Calculated properties

We ran r2SCAN+rVV10 on a HfSi(110)/zinc-blende BN(110) junction, coincidence cell 2 and found that its shortest distance across is 2.00 Å and its interface dipole is -0.677 eV.